First-principles data

Formula  Case  Method  Remark  Average length of the stretching bonds [Å]
SiO2(101) (α-cristobalite, 4.9 single silanols/nm²)  band of the O-H stretch of weakly hydrogen-bonded OH bonded to Hf and Si (one mode per cell) at the reacting site after the step O-HfCl3* + iPrOH → O-HfCl2(OiPr)* + HCl (earlier: HfCl4 binds at O-H and loses Cl as HCl), 1.6 nm² cell  rev-vdW-DF2  the product may have lower forms  0.987